Simulation summary

(0001) face of beta-Si₃N₄ carrying 6.0 NH₂ and 6.0 NH groups per square nanometer, etch step (*N)2(*NH)SiH + HF(g) + H2O(g) → (*N)2SiHF···*NH2 + H2O(g) (HF adding across the Si-N back bond (to *NH), with H2O as the proton's relay), 1.50 nm² cell
functional: RPBE//r2SCAN+rVV10
remark: r2SCAN+rVV10 missed its lab check on barriers
E_act (adsorbed reactants → TS): 1.22 eV
overall activation barrier including desorption (largest uphill energy difference from any state to a later one): 1.22 eV

a Si dangling bond (backed by three Si) near the interface of HfO2 on Si(001), 0.6 Å into the Si from interface 1, the upper (001) face of Si against HfO2, total charge 0, reaction: Si-H + H′2 → Si-H′ + HH′
functional: HISS
remark: one path at one site in one model; an end point may not be fully relaxed; more than one step, with one saddle converged; the same calculation in HSE06 missed its lab check
forward reaction barrier: 2.45 eV
E_a,rev: 2.35 eV

scission of surface-bound SiF₃N(CH₃)₂ into surface-bound N(CH₃)₂ and SiF₃ on the Co/Si termination of CoSi₂(110)
functional: RPBE//rev-vdW-DF2
remark: a lower path, on which other bonds change too, may exist; the reactant is unbound in this method, so this means little
activation energy from the adsorbed reactant: 0.93 eV

oxygen vacancy (V_O) close to the interface between amorphous HfO₂ and amorphous SiO₂, 0.6 Å into the amorphous HfO2 from interface 2, total charge +2, reaction: H in the O vacancy + H on a nearby anion → the vacancy + H2
functional: r2SCAN + transition-state theory with a kT/h prefactor
remark: one path at one site in one model; may include a change elsewhere in the stack; an end point may not be fully relaxed; the products have a lower arrangement; not checked against measurements
log10 of the reverse-reaction rate per second with zero-point vibrational energy correction, 125 °C: 0.0
log10 of the reverse-reaction rate per second with zero-point vibrational energy correction, 400 °C: 5.5

reaction chd* → cyclo[CH2CHCHCHCHCH]* + H* on Rh(111) precovered with 1.9 (MeCp) per nm², 1.57 nm² cell, chd: 1,3-cyclohexadiene
functional: RPBE//rev-vdW-DF2
remark: the saddle is mainly another motion than the bond's breaking
activation energy from the adsorbed reactant: 0.40 eV

single Al adatom on clean ZrN(100)
functional: r2SCAN+rVV10
remark: this method missed its lab check on barriers; the program warned about an electronic state
activation energy for adatom hopping along the easiest direction: 1.295 eV

aqueous [Zr(C6H5O7)(OH)2(H2O)2]⁻, capped octahedral, singlet, ligand bound by 1 alcohol O and 2 carboxyl O, protonated at carboxyl O; ligand, in any protonation state: citrate
functional: B3LYP-D4/C-PCM with no outer waters
highest ν_harm: 3822 cm⁻¹

gallium mononitride, vacancy–iron complex (Va(N)–Fe(Ga)), net spin 4 μB at charge +2 and 5 μB at charge +1
functional: HSE06
remark: such values missed their lab check
lattice relaxation energy in charge state +2, starting from the relaxed structure of charge state +1: 0.92 eV
dimensionless Huang–Rhys coupling constant S for the defect relaxing in charge state +2 from its charge +1 geometry: 57
effective vibrational energy ħΩ of the charge +2 state along the +2/+1 configuration coordinate: 14 meV
lattice relaxation energy in charge state +1, starting from the relaxed structure of charge state +2: 1.05 eV
dimensionless Huang–Rhys coupling constant S for the defect relaxing in charge state +1 from its charge +2 geometry: 45
effective vibrational energy ħΩ of the charge +1 state along the +2/+1 configuration coordinate: 21 meV